{"compound": "AlIn3PAs3", "space_group": "Pm", "method": "GGA-PBEsol", "ΔE_mix vs. Pmm2 In4PAs3 and Pmm2 Al4PAs3 [meV per atom]": 5.610}